Calculated properties

Task: estimate the r2SCAN result for Ag at the Ge position in rutile GeO2 (P42/mnm, tetragonal) (charge +1, atom: Ge with 6 O at 1.86 to 1.90 Å, 3.5 Å from the defect).
Answer: ground-state Bader charge of Ge 2.59 e and Bader charge difference Δq of Ge (defective minus pristine crystal) 0.01 e

Task: estimate the r2SCAN result for Ge migration by the vacancy mechanism in IrAl (Pm-3m) (on Ir's site, paired with a vacancy of Ir).
Answer: QTAIM charge of Ge in the ground-state configuration -0.72 e, m_Ge, lowest-energy state 0 μB, relaxation volume in the lowest-energy state -0.7 Å^3, shortest Ge–Al interatomic distance in the most stable configuration 2.58 Å and shortest Ge–Ir interatomic distance in the most stable configuration 2.80 Å

Task: estimate the r²SCAN on r²SCAN+rVV10 geometries result for a surface Ge atom (bonded to 3 Ge, and to Zr of the adsorbate; 0.2 Å below the adsorbate-free surface's top heavy atom; one of 2 alike) beside intact adsorbed Zr(NMe2)4 on bare Ge(100), with buckled dimers (p(2×2)) (coverage 0.78 per nm²).
Answer: Bader charge on Ge in the ground state -0.22 e and atoms-in-molecules (AIM) charge on Ge with the core vacancy present and its charge counted -0.46 e

Q: What does r2SCAN give for Ge at the Rh position in cubic Al1 Rh1 (Pm-3m, cubic)?
A: The Bader charge on Ge is -1.15 e, the magnetic moment on the Ge atom is 0 μB, the relaxation volume ΔV_rel is 6.0 Å^3, the minimum Ge-Al distance is 2.63 Å and the minimum Ge-Rh distance is 2.98 Å.

Q: What does r²SCAN on r²SCAN+rVV10 geometries give for a surface Ge atom (bonded to 2 H and 2 Si; 0.1 Å above the adsorbate-free surface's top heavy atom) beside intact adsorbed NH on Si0.5Ge0.5(100)-(2×1):H with one H per dimer atom (adsorbed at a surface density of 0.82 × 10¹⁴ per cm²) (remark: one random arrangement of the alloy; at best metastable, as a reacted form is lower; a bond of the surface opens)?
A: The Bader charge on Ge in the ground state is 0.37 e and the atoms-in-molecules (AIM) charge on Ge with the core vacancy present and its charge counted is -0.06 e.

Q: What does r2SCAN give for Ge diffusing by the vacancy mechanism in hexagonal N1 Ta1 (P-62m, hexagonal) (on the Ta sublattice, in a pair with one Ta vacancy) (remark: a structure wasn't relaxed in its final electronic state)?
A: The QTAIM charge of Ge in the ground-state configuration is 0.56 e, the m_Ge, lowest-energy state is 0 μB, the relaxation volume in the lowest-energy state is -2.4 Å^3 and the shortest Ge–N interatomic distance in the most stable configuration is 2.01 Å.

Task: estimate the r2SCAN result for Ge diffusing by the vacancy mechanism in cubic C1 Nb1 (Fm-3m, cubic) (on the C sublattice, in a pair with one C vacancy).
Answer: QTAIM (Bader) net atomic charge of Ge at the saddle point -0.70 e, μ(Ge) at the transition state 0 μB, transition-state relaxation volume 16.3 Å^3, shortest Ge-Nb interatomic distance at the saddle point 2.23 Å and shortest Ge-C interatomic distance at the saddle point 2.59 Å

Task: estimate the r2SCAN result for Ge diffusing by the vacancy mechanism in cubic Al1 Ru1 (Pm-3m, cubic) (initial configuration Ge on Ru site plus V(Ru), ground-state pair has Ge shifted to the Al site).
Answer: QTAIM (Bader) net atomic charge of Ge at the saddle point 0.07 e, μ(Ge) at the transition state 0 μB, transition-state relaxation volume 6.4 Å^3, shortest Ge-Ru interatomic distance at the saddle point 2.36 Å and shortest Ge-Al interatomic distance at the saddle point 2.77 Å